At the rev-vdW-DF2 level, WMoSe<sub>3</sub>Te (space group P3m1) shows a computed smallest valence-to-conduction band gap at the same k-point of 0.658 eV.

According to PET-OMat-S (machine-learned potential), NbN (niobium mononitride) (space group P6<sub>3</sub>mc) has an E<sub>f</sub> of -0.7 eV/atom. In the lab, NbN (phase not stated) shows a formation enthalpy of -236.4 kJ/mol, or -1.225 eV/atom (298.15 K).

At the SevenNet-0 (machine-learned potential) level, LiRuN (space group P63mc) shows an E<sub>f</sub> of -0.1 eV/atom.

At the PET-OMat-S+D3(BJ) (machine-learned potential) level, KNaNiF<sub>4</sub> (space group Fmm2) ((110)-plane biaxial strain: -1%) shows an atomic volume of 14 Å³ per atom.

At the HSE06+D3(BJ)-ATM level, W<sub>2</sub>O<sub>3</sub>S<sub>3</sub> (space group Cmm2) ([010] axis strained uniaxially by +1%) (remark: doubtful: the step to a band edge, which was taken from another method's bands, may not hold here) shows a computed band-gap energy of 0.0 eV.

At the SevenNet-0 (machine-learned potential) level, VMnNi<sub>6</sub> (space group Pmm2) (shear strain of +1.5% between the [010] and [100] directions) shows an E<sub>strained</sub> − E<sub>unstrained</sub> of 0.478 meV per atom and a shear stress of 0.918 GPa.

According to PET-OMat-S (machine-learned potential), Sr<sub>4</sub>GeBr<sub>4</sub> (space group P-43m) has an incompressibility of 23 GPa.

At the r2SCAN level, Zr<sub>5</sub>CuSn<sub>3</sub> (space group P6<sub>3</sub>/mcm) shows a DOS near E<sub>F</sub> (about ±0.4 eV) of 0.740 states/eV per atom.